Simulation summary

According to r2SCAN+rVV10 with HSE06 band edges, PtS2 on Mo0.5W0.5Se2 (remark: this method failed a lab check: barrier for holes) has a valence band offset ΔEv (positive if lower in PtS2) of 1.38 eV.
At the r2SCAN+rVV10 with HSE06 band edges level, Ca(OH)2/WTeS bilayer (remark: this method failed a lab check: barrier for holes) shows a valence band offset ΔEv (positive if lower in Ca(OH)2) of 0.112 eV.
According to r2SCAN+rVV10 with HSE06 band edges, MoS2/BiOI bilayer (remark: this method failed a lab check: barrier for holes) has a valence band offset ΔEv (positive if lower in MoS2) of -0.557 eV.
According to r2SCAN+rVV10 with HSE06 band edges, ZrS3/InSe bilayer (remark: this method failed a lab check: barrier for holes) has a valence band offset ΔEv (positive if lower in ZrS3) of 0.133 eV.
At the r2SCAN+rVV10 with HSE06 band edges level, MoSe2/GaSe bilayer (remark: this method failed a lab check: barrier for holes) shows a valence band offset ΔEv (positive if lower in MoSe2) of -0.726 eV.
At the r2SCAN+rVV10 with HSE06 band edges level, LaOI/ZrSSe bilayer (remark: this method failed a lab check: barrier for holes) shows a valence band offset ΔEv (positive if lower in LaOI) of 0.675 eV.
At the r2SCAN+rVV10 with HSE06 band edges level, BN/GeS bilayer (remark: this method failed a lab check: barrier for holes) shows a valence band offset ΔEv (positive if lower in BN) of 1.28 eV.
According to r2SCAN+rVV10 with HSE06 band edges, BiClTe/PtS2 bilayer (remark: this method failed a lab check: barrier for holes) has a valence band offset ΔEv (positive if lower in BiClTe) of -0.866 eV.
At the r2SCAN+rVV10 with HSE06 band edges level, BiOCl/SnSe2 bilayer (remark: this method failed a lab check: barrier for holes) shows a valence band offset ΔEv (positive if lower in BiOCl) of 1.68 eV.
At the r2SCAN+rVV10 with HSE06 band edges level, HfSe3/WSi2N4 bilayer (remark: this method failed a lab check: barrier for holes) shows a valence band offset ΔEv (positive if lower in HfSe3) of 0.0281 eV.
According to r2SCAN+rVV10 with HSE06 band edges, W0.5Mo0.5S2/MoSeS bilayer (remark: this method failed a lab check: barrier for holes) has a valence band offset ΔEv (positive if lower in W0.5Mo0.5S2) of -0.233 eV.
At the r2SCAN+rVV10 with HSE06 band edges level, MoTe2/W0.25Mo0.75Te2 bilayer (remark: this method failed a lab check: barrier for holes) shows a valence band offset ΔEv (positive if lower in MoTe2) of 0.108 eV.
According to r2SCAN+rVV10 with HSE06 band edges, SiH/MgAl2S4 bilayer (remark: this method failed a lab check: barrier for holes) has a valence band offset ΔEv (positive if lower in SiH) of -0.379 eV.
At the r2SCAN+rVV10 with HSE06 band edges level, Ca(OH)2/Cu2WS4 bilayer (remark: this method failed a lab check: barrier for holes) shows a valence band offset ΔEv (positive if lower in Ca(OH)2) of -0.216 eV.
At the r2SCAN+rVV10 with HSE06 band edges level, CdPSe3/GaS bilayer (remark: this method failed a lab check: barrier for holes) shows a valence band offset ΔEv (positive if lower in CdPSe3) of -0.598 eV.
According to r2SCAN+rVV10 with HSE06 band edges, Mg(OH)2/PtSe2 bilayer (remark: this method failed a lab check: barrier for holes) has a valence band offset ΔEv (positive if lower in Mg(OH)2) of -0.0348 eV.
According to r2SCAN+rVV10 with HSE06 band edges, ZrSeS on HfS2 (remark: this method failed a lab check: barrier for holes) has a valence band offset ΔEv (positive if lower in ZrSeS) of -0.626 eV.
At the r2SCAN+rVV10 with HSE06 band edges level, YOI/arsenene bilayer (remark: this method failed a lab check: barrier for holes) shows a valence band offset ΔEv (positive if lower in YOI) of 1.21 eV.
At the r2SCAN+rVV10 with HSE06 band edges level, HfSSe on MoTeSe (remark: this method failed a lab check: barrier for holes) shows a valence band offset ΔEv (positive if lower in HfSSe) of 0.404 eV.
According to r2SCAN+rVV10 with HSE06 band edges, InOCl on WTeSe (remark: this method failed a lab check: barrier for holes) has a valence band offset ΔEv (positive if lower in InOCl) of 3.27 eV.
According to r2SCAN+rVV10 with HSE06 band edges, PtTeS/In2Se3-tet bilayer (remark: unreliable, as it has next to no gap; this method failed a lab check: barrier for holes) has a valence band offset ΔEv (positive if lower in PtTeS) of 0.819 eV.
According to r2SCAN+rVV10 with HSE06 band edges, MgI2/WSe2 bilayer (remark: this method failed a lab check: barrier for holes) has a valence band offset ΔEv (positive if lower in MgI2) of 1.54 eV.
According to r2SCAN+rVV10 with HSE06 band edges, MoSi2N4/W0.5Mo0.5S2 bilayer (remark: this method failed a lab check: barrier for holes) has a valence band offset ΔEv (positive if lower in MoSi2N4) of -0.123 eV.
At the r2SCAN+rVV10 with HSE06 band edges level, WTe2/PtTeS bilayer (remark: unreliable, as it has next to no gap; this method failed a lab check: barrier for holes) shows a valence band offset ΔEv (positive if lower in WTe2) of -1.34 eV.